Simulation summary

Task: estimate the r²SCAN+D3(BJ) result for Br-site S in PtRb₂Br₂I₄ (space group I4/mmm) (sublattice concentration 1/8).
Answer: substitution energy 2.00 eV

Q: What does PBEsol give for Zn-site Mg (site 3 of 3) in Zn₃AuSc₄ (space group P4/mmm) (sublattice concentration 1/12)?
A: The substitution energy is 0.82 eV.

Q: What does MACE-MPA-0 (machine-learned potential) give for Ga-site Cd (site 3 of 5) in Ga₅Rh₃ (space group P1̄) (sublattice concentration 1/20)?
A: The substitution energy is 1.09 eV.

Task: estimate the PBEsol result for Pd-site Cu in δ-Al₃Pd₂ (sublattice concentration 1/18).
Answer: substitution energy 1.37 eV

Q: What does PBEsol give for Pt substituting for Au in Hf3Co2Au3 (space group P-62m) (1 in 9)?
A: The substitution energy is -0.81 eV.

Q: What does HSE06 give for Co substituting for Ru in B2 RuAl (space group Pm-3m) (1 in 16)?
A: The substitution energy is 0.53 eV.

Task: estimate the HSE06 result for O-site Cl in Y₄O (space group Pm3̄m) (sublattice concentration 1/8) (remark: doubtful: it includes the strain energy of another functional's geometry).
Answer: substitution energy 2.12 eV

Q: What does BEEF-vdW give for Sb substituting for Ca in CaCu3O4 (space group Cmmm) (1 in 4) (remark: doubtful: it includes the strain energy of another functional's geometry)?
A: The substitution energy is 4.19 eV.

Task: estimate the MACE-MPA-0 (machine-learned potential) result for Sn-site In in Bi₂SnGa₂ (space group I4/mmm) (sublattice concentration 1/5).
Answer: substitution energy -0.34 eV

Q: What does LDA give for Ga-site Sn in AlGa₂As₃ (space group I4̄m2) (-1.2% biaxial strain in the (001) plane, 1/10 doping) (remark: doubtful: it includes the strain energy of another functional's geometry)?
A: The substitution energy is 1.45 eV.

Task: estimate the vdW-DF-cx result for La-site Y in orthorhombic lanthanum gallium oxide (sublattice concentration 1/8) (remark: doubtful: it includes the strain energy of another functional's geometry).
Answer: substitution energy 0.17 eV

Task: estimate the r²SCAN result for Ag-site Mg (5-fold site) in Al₄InAg₃La₂ (space group P4̄m2) (sublattice concentration 1/12).
Answer: substitution energy 0.77 eV

Task: estimate the PBEsol result for Ta-site Ru (site 1 of 2) in β-bismuth orthotantalate (sublattice concentration 1/4).
Answer: substitution energy 7.35 eV

Q: What does HSE06 give for Pb substituting for Si (site 2 of 9) in GeSi9C2 (space group Pmm2) (1 in 36)?
A: The substitution energy is 2.30 eV.

Task: estimate the r²SCAN result for Ti-site Mo in Ti₂HfScSb₂ (space group I4mm) (sublattice concentration 1/10).
Answer: substitution energy 0.48 eV

Task: estimate the r²SCAN+rVV10 result for Fe-site Ti (site 2 of 2) in iron disilicide (space group Cmce) (sublattice concentration 1/8).
Answer: substitution energy 2.01 eV

Q: What does r²SCAN+rVV10 give for Sc-site Sn in CuScRa₂O₄ (space group P4/mmm) (sublattice concentration 1/4)?
A: The substitution energy is 6.37 eV.

Task: estimate the AM05 result for In-site Ga (4-fold site) in In₂ScS₄ (space group Imma) (sublattice concentration 1/8).
Answer: substitution energy -0.10 eV

Task: estimate the r²SCAN+rVV10 result for Ag-site Ni in AgAu₆ (space group P4/mmm) (sublattice concentration 1/4).
Answer: substitution energy 0.62 eV

Task: estimate the r²SCAN result for Ga-site Si (site 4 of 5) in Al₃Ga₅N₅P₃ (space group P3m1) (sublattice concentration 1/15).
Answer: substitution energy 0.34 eV

Task: estimate the BEEF-vdW result for Mg substituting for Al (next to 2 P and 2 Sb) in Ga6Al2P7Sb (space group P1) (1 in 4) (remark: doubtful: it includes the strain energy of another functional's geometry).
Answer: substitution energy 0.41 eV

Q: What does PBEsol give for Pt-site Pd in Ni₃PtGeSi₃ (space group R3) (sublattice concentration 1/4)?
A: The substitution energy is 0.00 eV.

Q: What does r²SCAN give for Mg-site Ca in MgSc₂CSn (space group P2/m) (sublattice concentration 1/6)?
A: The substitution energy is 0.10 eV.

Task: estimate the r²SCAN result for Sn substituting for Ti in CaTi2O4 (space group Cmcm) (1 in 12).
Answer: substitution energy 5.66 eV